When Mg,Mo-codoped polar orthorhombic HfO2 (Pca2₁) with 3.12% Mg and 3.12% Mo on the cation sites (no applied stress, one SQS realization with cell contents Hf30MgMoO64) is calculated with DFT (r2SCAN), the mean static permittivity (at fixed strain) is 23.1, the static permittivity along the long axis a (at fixed strain) is 20.2, the static permittivity along b (at fixed strain) is 24.8 and the static permittivity along the polar axis c (at fixed strain) is 24.5. When Al-doped polar orthorhombic Hf0.25Zr0.75O2 (Pca2₁) with Al on 12.5% of cation sites and charge-compensating vacancies on 3.12% of O sites (no applied stress, one SQS realization with cell contents Zr21Hf7Al4O62) is calculated with DFT (PBEsol) (remark: a more distorted form of the stress-free polar phase is lower), the mean static permittivity (at fixed strain) is 30.0, the static permittivity along the long axis a (at fixed strain) is 22.1, the static permittivity along b (at fixed strain) is 28.5 and the static permittivity along the polar axis c (at fixed strain) is 39.5. We ran r²SCAN+rVV10 on polar orthorhombic (Pca21) Hf0.5Zr0.5O2 with Sc on 9.38% of the cation sites and P on 9.38% of the cation sites (stress-free, one quasi-random Hf13Zr13Sc3P3O64 cell) and found that its mean static permittivity (at fixed strain) is 23.6, its static permittivity along the long axis a (at fixed strain) is 19.5, its static permittivity along b (at fixed strain) is 25.4 and its static permittivity along the polar axis c (at fixed strain) is 25.9. When Hf0.5Zr0.5O2, tetragonal, S.G. P42/nmc, cation sites 3.12% Mg and 6.25% Ta (no applied stress, one SQS realization with cell contents Zr15Hf14Ta2MgO64) is calculated with DFT-LDA (remark: the same calculation in r2SCAN+rVV10 missed its lab check; functionals disagree widely), the mean static permittivity (at fixed strain) is 56.4, the lowest principal static permittivity (at fixed strain) is 20.1, the middle principal static permittivity (at fixed strain) is 65.8 and the highest principal static permittivity (at fixed strain) is 83.4. When a (001) superlattice of perovskite SrTiO3 and CaTiO3 (3 and 1 cation planes in turn, stress-free, space group Pmc21, pseudocubic axes a ≤ b, single domain at 0 K and fixed strain) is calculated with r²SCAN+rVV10 with PBEsol's Born charges and ε∞ (remark: this method missed its lab check; functionals disagree over twofold along one direction; the cell is polar, so this may be a frozen ferroelectric's response; omits the quantum motion that keeps real SrTiO3 non-polar), the mean static permittivity is 278, the static permittivity normal to the layers is 424, the static permittivity along a is 205, the static permittivity along b is 205 and the static permittivity along c is 424. When monoclinic (P21/c) ZrO2 with N on 1.56% of the anion sites and Cl on 1.56% of the anion sites (stress-free, Zr32O62NCl cell) is calculated with r²SCAN+rVV10, the mean static permittivity (at fixed strain) is 20.3, the lowest principal static permittivity (at fixed strain) is 16.7, the middle principal static permittivity (at fixed strain) is 21.3 and the highest principal static permittivity (at fixed strain) is 22.8. When the 8-formula-unit SrHfO3 perovskite supercell with 1 Zn substituted for Sr (zero stress, Pm, pseudocubic a ≤ b ≤ c, monodomain, 0 K, clamped) is calculated with DFT (PBEsol) (remark: the same calculation in r2SCAN+rVV10 missed its lab check), the mean static permittivity is 26.8, the static permittivity along a is 26.8, the static permittivity along b is 26.9 and the static permittivity along c is 26.7. When monoclinic (P21/c) HfO2 with Mg on 3.12% of the cation sites and W on 3.12% of the cation sites (stress-free, one quasi-random Hf30MgWO64 cell) is calculated with DFT-LDA, the mean static permittivity (at fixed strain) is 18.0, the lowest principal static permittivity (at fixed strain) is 14.6, the middle principal static permittivity (at fixed strain) is 18.7 and the highest principal static permittivity (at fixed strain) is 20.6. We ran DFT-LDA on rs-BaO (16-f.u. supercell, 1 Ba replaced with Mg) (single-domain R3m phase at 0 K, strain fixed at the stress-free geometry, pseudocubic a ≤ b ≤ c) (remark: the same calculation in r2SCAN+rVV10 missed its lab check; the cell is polar, so this may be a frozen ferroelectric's response) and found that its mean static permittivity is 45.7, its static permittivity along a is 45.7, its static permittivity along b is 45.7 and its static permittivity along c is 45.7. When Mg/La co-doped BaTiO3 perovskite (1 Mg replacing Ti and 2 La replacing Ba per 8 f.u.) (lowest-energy arrangement found, fully relaxed cell, space group Amm2, pseudocubic a ≤ b ≤ c, monodomain at 0 K, strain held fixed) is calculated with DFT-LDA (remark: the same calculation in r2SCAN+rVV10 missed its lab check; a very soft mode makes the permittivity uncertain along one axis; functionals disagree on whether it's polar; the cell is polar, so this may be a frozen ferroelectric's response), the mean static permittivity is 308, the static permittivity along a is 790, the static permittivity along b is 69.5 and the static permittivity along c is 69.5. We ran DFT (PBEsol) on a (101) superlattice of rutile TiO2 and HfO2 (1 and 3 cation planes in turn, stress-free, space group Pc, the ideal rutile cell's axes, single domain at 0 K and fixed strain) (remark: the same calculation in r2SCAN+rVV10 missed its lab check; the cell is polar, so this may be a frozen ferroelectric's response; undoped rutile TiO2 comes out much too soft) and found that its mean static permittivity is 33.1, its static permittivity normal to the layers is 36.0, its static permittivity along a is 29.2, its static permittivity along b is 34.4 and its static permittivity along c is 35.7. We ran DFT (PBEsol) on tetragonal (P42/nmc) HfO2 with Al on 12.5% of the cation sites and Mo on 6.25% of the cation sites (stress-free, one quasi-random Hf26Al4Mo2O64 cell) (remark: the same calculation in r2SCAN+rVV10 missed its lab check; the tetragonal cell is distorted, and is tetragonal only on average) and found that its mean static permittivity (at fixed strain) is 30.4, its lowest principal static permittivity (at fixed strain) is 19.3, its middle principal static permittivity (at fixed strain) is 31.9 and its highest principal static permittivity (at fixed strain) is 40.0.